We ran HSEsol on hexagonal IrNi₅ [P6̄2m, #189] (remark: doubtful) and found that its atomic volume is 11.4 A^3/atom.
When orthorhombic In₃AlP₄ [Cmmm, #65] is calculated with PBEsol, the calculated density is 5.330 g/cm3, the mean nearest-neighbour (NN) spacing is 2.623 Å, the cell length a is 7.624 Å, the unit-cell edge length b is 10.71 Å, the c lattice constant is 3.781 Å and the average P-site bond length (6 nearest neighbors) is 2.684 Å.
When orthorhombic WAs [Pnma, #62] (+3% biaxial strain in the (001) plane, other dimensions held) is calculated with r²SCAN, the mean nearest-neighbour (NN) spacing is 2.572 Å, the shortest W nearest-neighbour distance is 2.572 Å and the longest W bond length in the first coordination shell is 2.791 Å.
When rhombohedral Hg₂Zn₂S₃Se [R3m, #160] is calculated with PET-MAD-S 1.6+D3(BJ) (machine-learned potential), the C44 is 16.98 GPa, the Poisson's ratio νH in the Hill approximation is 0.359, the polycrystalline longitudinal sound velocity is 3.735 km/s, the polycrystalline transverse sound velocity is 1.749 km/s and the θD from the mean sound velocity is 205.7 K.
When monoclinic Bi₃SbO₂S₄ [Cm, #8] (at 4.5 GPa) is calculated with LDA, the theoretical min. direct gap is 0.962 eV.
We ran LDA (VWN) on CaMgPF [P4/nmm] (remark: doubtful) and found that its mh* (harmonic average over directions) is 0.663 m0.
We ran PBEsol on ScNiGa5 [P4/mmm] and found that its C33 is 175.9 GPa, its C44 is 39.48 GPa, its Poisson's ratio νH in the Hill approximation is 0.286, its polycrystalline longitudinal sound velocity is 4.874 km/s, its polycrystalline transverse sound velocity is 2.669 km/s and its θD from the mean sound velocity is 353.5 K.
We ran r²SCAN on tetragonal Zr₃Ta₃In₂ [I4mm, #107] (on the lattice of Ta3Nb3In2) and found that its electronic density of states near the Fermi level (within about 0.2 eV) is 0.697 states/eV per atom, its G_VRH is 68.48 GPa, its Young's modulus (Voigt–Reuss–Hill average) is 182.3 GPa, its C11 is 307.4 GPa, its C12 is 104.0 GPa and its C13 is 145.2 GPa.